## Fe₂HfSe₄Ti₅Zr₆ in Cm
r²SCAN results
formation energy: -0.63 eV/atom

## intermetallic SrPd₅Bi₂ in Immm
MACE-MPA-0 (machine-learned potential) results
formation energy: -0.40 eV/atom

## Zn2TiO4 in P4322
HSE06 results
formation energy: -2.25 eV/atom
experimental value: formation enthalpy = -1649.8 kJ/mol, or -2.4427 eV/atom (tetragonal, 298 K)

## CaZr4Zn5 in P4/mmm
vdW-DF-C09 results
formation energy: -0.23 eV/atom